Computed values

Measurements on CdTe0.2S0.8 (alloy) find an optical gap of 2.0 eV (film, direct allowed transition, Tauc plot). Measurements on CdTe0.2S0.8 (alloy, wurtzite, P63mc) find an optical gap of 2.0 eV (film, direct allowed transition, optical transmission). DFT-HSE06 predicts that ordered CdTe0.2S0.8 (I-4, No. 82) has a theoretical minimum direct energy gap of 1.87 eV and a theoretical band-gap energy (incl. SOC) of 1.76 eV.

r²SCAN+rVV10 gives Na3GeTe3 (P2_1/c, No. 14) a theoretical energy band gap of 1.62 eV.

DFT-r2SCAN predicts that a (0001)-oriented surface of Ba3SrTa2O9 (P-3m1, No. 164) (on: cation) (remark: with the H2O split) has a H2O adsorption energy (ΔE_ads) at a cationic metal or metalloid center of -1.94 eV and a H2O adsorption energy minus NH3 adsorption energy on a metal/metalloid cation of -1.06 eV.

r²SCAN+rVV10 predicts that CuP2 (P21/c) has a bulk modulus K of 103 GPa.